Calculated properties

Compound & Space group & Case & Theory & Remark & Result \\
\hline
alpha-Al2O3 & R-3c, #167 & lanthanum–vacancy defect pair (LaAl–VO), charge -1, spin 1/2, about C1 symmetry, nucleus: O with 4 Al at 1.85 to 1.97 Å, 3.62 Å from the atom with the most spin & r²SCAN on HSE06 geometries & in a test radical the isotropic part was over 25% off the all-electron value & Fermi contact hyperfine coupling a_iso of ¹⁷O -48.3 MHz; ¹⁷O anisotropic HFCC A_aniso (A∥ = A_iso + 2A_aniso) -3.83 MHz \\
layered hexagonal (held flat) ZnO with Be on 8.33% of the cation sites & - & clamped to the wurtzite phase's (0001) plane at -3% biaxial strain, one quasi-random Zn44Be4O48 cell & GGA-PBEsol & not checked against measurements & lattice constant a 3.086 Å; cell parameter c 5.742 Å \\